Computed values

With vdW-DF3-opt1, we obtain for HfLi3NaS4 [No. 215] a mh* (harmonic average over directions) of 1.938 mₑ, a G_Hill of 7.81 GPa, a Young's modulus (Voigt–Reuss–Hill average) of 21.15 GPa, a C11 of 48.23 GPa, a C12 of 12.33 GPa and a C44 of 4.12 GPa.